Calculated properties

- Cl on O's site in amorphous In-Ga-Zn oxide (In:Ga:Zn = 10:1:1), at an O site originally bonded to Ga at 1.84 Å, In at 2.04 Å, In at 2.14 Å: DD-PBE0 (remark: a learned potential made the glass; not checked against measurements; one site in one model; the ion has left its site, so it's more like an interstitial near a neutral vacancy; includes a lasting rearrangement of the glass) Ec − ε(-1/+1) -0.30 eV